{"formula": "reaction HF* → F* + H* on Al/Cu-terminated θ-CuAl2(101)", "xc": "harmonic transition-state theory on rev-vdW-DF2", "remark": "this method missed its lab check on barriers", "log10 k_fwd (s⁻¹) at 200 °C": 12.7, "log10 k_fwd (s⁻¹) at 300 °C": 12.5, "log10 k_fwd (s⁻¹) at 400 °C": 12.4, "log10 of the backward rate constant in site⁻¹ s⁻¹ at 300 °C and unit coverages": -0.6, "log10 of the reaction probability per incident gas molecule at 300 °C": -0.1}
{"formula": "reduced-density amorphous InGaZnO4 (ρ = 5.24 g cm⁻³)", "case": "In atom (bonded to 6 O; 3.39 Å from the defect) at an O vacancy with one H 2.1 Å away (charge -1; as H on metal; the missing O was bonded to 2 Ga and 1 Zn; the metals nearest to the vacant site are Ga at 1.4 Å, Ga at 1.4 Å, Zn at 1.9 Å, Ga at 3.8 Å and In at 3.8 Å)", "xc": "HSE06 on r2SCAN geometries", "remark": "such values missed their lab check, which had only other elements; a learned potential made the glass; metals trap two of the electrons, and in HSE06 such forms are almost never as stable as charge +1", "¹¹⁵In C_Q [MHz]": -134}
{"formula": "cubic ordered InAs0.25P0.75", "sg": "P-43m", "case": "point defect Li_i, chemically ordered alloy, elemental reservoirs (Δμi = 0 for all species)", "xc": "rev-vdW-DF2 with HSE06 band edges", "remark": "a lower state may be missing; not checked against measurements", "defect formation energy at mid-gap [eV]": -0.89, "most stable charge state with the Fermi level at midgap [e]": 1}
{"formula": "the gas-phase reaction Hf(CH3)2Cp2 + SiCl(OSiH3)3 → Hf(CH3)2CpCl + Si(OSiH3)3(cyclo[CHCHCHCHCH])", "case": "second reactant: a molecular model of a chloride; surface modeled: silica", "xc": "ωB97X-D3(BJ)", "new Hf–Cl bond length in the first product [Å]": 2.37, "Hf-Cl Mayer BO (bond formed, product 1)": 1.05, "Hf Hirshfeld charge (first product) [e]": 0.62, "new Si–C bond length in the second product [Å]": 1.87, "Mayer bond order of the second product's new silicon–carbon bond": 0.98, "reaction-site Si charge in product 2 (Hirshfeld partitioning) [e]": 0.56}
{"formula": "(001)-oriented polar orthorhombic Hf0.5Zr0.5O2 (space group Pca2_1) between short-circuited oxygen-terminated RuO2(100) electrodes", "case": "8 cation planes thick, ordered alloy, rutile RuO2 strained to fit the film, abrupt single-domain model, polarization counted from cubic fluorite, with 1/2 O added for each outermost cation at its top interface", "xc": "PBEsol on r2SCAN+rVV10 geometries", "remark": "not checked against measurements; sensitive to spin", "Δ[(φn,top + φn,bottom)/2] between polarization states (up − down) [eV]": 0.63}
{"formula": "amorphous In-Ga-Zn oxide (In:Ga:Zn = 2:1:3)", "case": "O atom (bonded to 2 In, 1 Ga and 1 Zn at 1.87 to 2.25 Å), defect-free, quenched sample 5", "xc": "LAK on r2SCAN geometries", "remark": "such values missed their lab check; a learned potential made the glass", "NQCC C_Q for ¹⁷O [MHz]": 3.01}
{"formula": "amorphous sp²-BN", "case": "reaction B-N + H2S → B-SH + H-N of one molecule with one B-N bond, in the product state for one representative 1.42 Å B–N bond, attacked B initially coordinated by 3 N, leaving N by 3 B at 102° and 115° to that bond", "xc": "r2SCAN+rVV10", "remark": "the glass is a bond-switching model; the attacked bond doesn't fully break", "B···N separation of the attacked centre and the leaving atom [Å]": 1.56, "distance from the molecule-derived S to the attacked B site [Å]": 2.00, "d(S_molecule–H_transferred) [Å]": 2.61, "distance of the transferred hydrogen atom from the leaving nitrogen atom [Å]": 1.03}
{"formula": "perovskite SrTiO3 with 4 Pb for Sr in 8 formula units", "case": "one quasi-random cell, stress-free, space group P42mc, pseudocubic axes a ≤ b ≤ c, single domain at 0 K and fixed strain", "xc": "DFT (PBEsol)", "remark": "the same calculation in r2SCAN+rVV10 missed its lab check; the cell is polar, so this may be a frozen ferroelectric's response; omits the quantum motion that keeps real SrTiO3 non-polar", "average total (electronic + ionic) dielectric constant": 138, "static dielectric tensor component εaa": 187, "static κ along the b axis": 187, "static relative permittivity along the c axis": 40.2}